Computed values

Task: estimate the hybrid DFT (HSE06) result for the Mo interstitial in gallium mononitride (charge +3, spin 3/2, about Cs symmetry, nucleus: Ga with 4 N at 1.93 to 2.00 Å, 3.68 Å from the atom with the most spin, mean of 2 alike) (remark: the isotropic part lacks core polarization).
Answer: isotropic hf interaction constant a of ⁶⁹Ga 15.6 MHz and axial hyperfine coupling constant b of ⁶⁹Ga (with A∥ = a + 2b) 1.41 MHz

Q: What does DD-PBE0 on HSE06 geometries give for vanadium on the Ga site in monoclinic gallium sesquioxide (charge 0, spin 1, on the Ga site with 6 O at a mean 2.00 Å, about Cs symmetry, nucleus: Ga with 4 O at 1.83 to 1.86 Å, 3.33 Å from the atom with the most spin, mean of 2 alike) (remark: the isotropic part lacks core polarization)?
A: The isotropic hf interaction constant a of ⁶⁹Ga is 18.9 MHz and the axial hyperfine coupling constant b of ⁶⁹Ga (with A∥ = a + 2b) is 1.00 MHz.

Task: estimate the r2SCAN on HSE06 geometries result for Mn on Ga's site in zinc-blende GaP (F-43m) (charge 0, spin 2, about C3v symmetry, nucleus: Ga with 4 P at 2.33 to 2.36 Å, 3.9 Å from the atom with the most spin, mean of 6 alike) (remark: the isotropic part lacks core polarization; in a test radical the isotropic part was over 25% off the all-electron value).
Answer: isotropic hf interaction constant a of ⁶⁹Ga 18.9 MHz and axial hyperfine coupling constant b of ⁶⁹Ga (with A∥ = a + 2b) 1.03 MHz

Q: What does r2SCAN on HSE06 geometries give for a Ga-on-As antisite complexed with B on the Ga site in gallium monoarsenide (charge -1, spin 1/2, about Cs symmetry, nucleus: Ga with 1 B at 2.12 Å and 3 Ga at 2.43 to 2.54 Å, part of the defect and with the most spin) (remark: the isotropic part lacks core polarization; in a test radical the isotropic part was over 25% off the all-electron value)?
A: The isotropic hf interaction constant a of ⁶⁹Ga is -58.9 MHz and the axial hyperfine coupling constant b of ⁶⁹Ga (with A∥ = a + 2b) is 68.2 MHz.

Q: What does r2SCAN on HSE06 geometries give for Li on Zn's site next to interstitial F in InGaZnO4 (P2/m) (Ga and Zn ordered in rows, charge +1, spin 3/2, about C1 symmetry, nucleus: Ga with 5 O at 1.85 to 2.07 Å, 4.31 Å from the atom with the most spin) (remark: the isotropic part lacks core polarization; in a test radical the isotropic part was over 25% off the all-electron value)?
A: The isotropic hf interaction constant a of ⁶⁹Ga is -33.2 MHz and the axial hyperfine coupling constant b of ⁶⁹Ga (with A∥ = a + 2b) is -0.76 MHz.